DFT results

1. Co3Fe3Pd2 in P4mm, #99, P = 3 GPa: DFT-PBEsol DOS within ~0.2 eV of EF 0.685 states/eV per atom, spin polarization P close to the Fermi level -54.87 %, largest single-site spin moment (m_max) 2.833 μB
2. MnNbO6Sr2 in Fm-3m, #225: DFT-r2SCAN magnetic moment 0.40 μ_B/atom
3. Sc4In3N7 in I4/mmm, at 6 GPa: DFT-r2SCAN strong optical absorption onset E_onset at 10 μm⁻¹ 3.054 eV, reflectance at 589 nm 27.21 %, RI at 589 nm 3.161, 589 nm extinction coefficient 0.238, RI at 193 nm 2.314, 193 nm extinction coefficient 1.665
4. Nb15Sn in Pm-3m, #221: MACE-MPA-0 (machine-learned potential) Voigt–Reuss–Hill shear modulus 24.74 GPa, Young's modulus E in the Hill approximation 70.83 GPa, single-crystal elastic constant C11 249.9 GPa, single-crystal elastic constant C12 132.8 GPa, single-crystal elastic constant C44 12.67 GPa, ν (Hill average) 0.431
5. MgS3Si in C2/c, #15: MACE-MPA-0 (machine-learned potential) volume per atom 20.3 Å3/atom
6. AsIn2S6SbSe2 in P1, #1: r2SCAN+D3(BJ) (remark: doubtful: it includes the strain energy of another functional's geometry) enthalpy of formation -0.37 eV per atom
7. MgPb3Se6Sn2 in P3m1, #156, ε = +2% along [11-20], all other strain components zero: DFT-r2SCAN E(ε) − E(0) 2.886 meV/atom, stress along the uniaxial loading direction (positive for tension) 1.666 GPa
8. TiCo in Pnma: PBEsol+DMFT highest long-lived on-site d-electron moment in the paramagnetic (PM) phase 0.112 μB, largest instantaneous d-shell magnetic moment 1.625 μB, quasiparticle mass renormalization 1.228